## La4ZrSi2O12 (R-3), -2.4% biaxial strain in the (0001) plane, other dimensions held
r2SCAN results
mean distance to the nearest neighbour: 1.938 Å
shortest distance from Si to its first shell of neighbours: 1.732 Å
longest distance from Si to its first shell of neighbours: 1.835 Å

## BiSbI6, sheet, uniaxial strain εxx = +1%, x ∥ shortest lattice vector
PBE results
electron affinity: 4.0 eV

## HfZrNbN3 (P-3m1), -1% uniaxial strain along [11-20]
PET-OMAD-S (machine-learned potential) results
volume: 11 Å³ per atom

## SnSSe, sheet
PBEsol results
ionization potential: 6.2 eV

## orthorhombic HfSO5 (No. 62)
SevenNet-0 (machine-learned potential) results
formation energy: -2.3 eV per atom

## rhombohedral VWCN (No. 160), uniaxially strained by -2% along [0001]
r2SCAN results
lattice constant a: 3.043 Å
lattice constant c: 14.52 Å
density: 11.15 g/cm³
mean distance to the nearest neighbour: 2.066 Å
shortest distance from W to its first shell of neighbours: 2.130 Å
longest distance from W to its first shell of neighbours: 2.171 Å

## monoclinic NbSnS4 (No. 10), uniaxially strained by -1.5% along [010]
PBE+D3(BJ) results
density of states within about 0.2 eV of the Fermi level: 0.422 states/eV per atom
uniaxial stress, positive in tension: -1.713 GPa

## monoclinic nickel tungsten oxide, uniaxially strained by -1.2% along [001]
r2SCAN results
remark: doubtful
hole mass (harmonic mean over directions): 2.274 m_e

## MgCd2Hg3Se6 (P3m1), +1% uniaxial strain along [1-100]
PBEsol results
mean transverse strain: -0.384 %

## trigonal W2CrO9 (No. 164)
MACE-MPA-0 (machine-learned potential) results
lowest optical phonon at the zone centre (negative if imaginary): -338.3 cm⁻¹

## monoclinic BaScMn4O7 (No. 5)
r2SCAN results
calculated gap between filled and empty bands at the mesh's k-points, which can be wider than the band gap (0 if under 0.1 eV): 0.11 eV

## monoclinic ordered ZrS0.25Se1.75 (No. 5)
PBE results
remark: doubtful
hole mass (harmonic mean over directions): 2.424 m_e

## orthorhombic GeSi2O6 (No. 21)
PBEsol results
remark: doubtful
hole mass (harmonic mean over directions): 3.229 m_e

## Li4CuMnO4 (P2/m)
LDA+U results
calculated band gap: 0.0 eV

## orthorhombic ordered MoSe1.5Te0.5 (No. 44), +1.5% (010) biaxial strain
r²SCAN+rVV10 results
hole mass (harmonic mean over directions): 0.946 m_e

## monoclinic TaSi3C4 (No. 8), at the lattice parameters of GeSi3C4
PBEsol results
density of states within about 0.2 eV of the Fermi level: 0.333 states/eV per atom

## trigonal ordered ZnSe0.5Te0.5 (No. 156), shear strain of +1.5% between the [11-20] and [1-100] directions
PBE results
calculated band gap: 0.4 eV
expt.: unstrained ZnSe0.5Te0.5 (alloy, F-43m): band gap 2.3 eV

## YPt2SnP (P4/nmm)
r2SCAN results
volume: 20 Å³ per atom

## tetragonal lead titanium oxide (No. 99), +0.8% (001) biaxial strain
PBEsol results
energy relative to the unstrained cell: 0.834 meV/atom
mean in-plane stress, positive in tension: 1.286 GPa

## rhombohedral GeSi2N4 (No. 160), uniaxially strained by -1.5% along [0001]
PBE results
lowest optical phonon at the zone centre (negative if imaginary): 214.8 cm⁻¹
mean electronic relative permittivity: 5.774

## trigonal SnGe4Pb (No. 156)
rSCAN results
density of states within about 0.2 eV of the Fermi level: 0.092 states/eV per atom

## monoclinic Pt7NiGe3Si5 (No. 6)
PBE results
density of states within about 0.4 eV of the Fermi level: 0.279 states/eV per atom

## rutile VO2 (P42/mnm)
PBE results
elastic constant C13: 146.1 GPa
elastic constant C33: 443.3 GPa
elastic constant C44: 126.8 GPa
Poisson's ratio (Hill average): 0.279
longitudinal speed of sound in a polycrystal: 9.103 km/s
transverse speed of sound in a polycrystal: 5.041 km/s

## LiSb2 (Cmcm)
PET-OMat-S (machine-learned potential) results
lowest optical phonon at the zone centre (negative if imaginary): -67.55 cm⁻¹

## monoclinic ordered Cd0.5Hg0.5I2 (No. 12)
LDA results
remark: doubtful
hole mass (harmonic mean over directions): 0.667 m_e

## TaOBrI, sheet
PBEsol results
calculated band gap: 0.9 eV

## CaMgZn4As4 (P2/m), -1.2% biaxial strain in the (001) plane
PET-OMAD-S (machine-learned potential) results
energy relative to the unstrained cell: 2.295 meV/atom
mean in-plane stress, positive in tension: -1.570 GPa

## orthorhombic TiGeO4 (No. 65), under an applied pressure of 5 GPa
GLLB-SC results
calculated smallest direct gap: 3.240 eV

## Ga5P2As2Sb (R3m)
GFN1-xTB (tight binding) results
bulk modulus: 61 GPa

## beta-MoSi2 (P6222)
r2SCAN results
lattice constant a: 4.587 Å
lattice constant c: 6.579 Å
density: 6.322 g/cm³
mean distance to the nearest neighbour: 2.556 Å
shortest distance from Mo to another atom: 2.568 Å
expt.: a = 4.642 Å (CrSi2 type (C40), high-temperature), density 6.29 g/cm³ (C40, hexagonal, X-ray)

## VN (P-6m2), on the lattice of TaN
PBE results
remark: doubtful
density of states within about 0.2 eV of the Fermi level: 0.194 states/eV per atom

## orthorhombic SrCu2O3 (No. 65), under an applied pressure of 1.5 GPa
optB88-vdW results
density of states within about 0.2 eV of the Fermi level: 0.314 states/eV per atom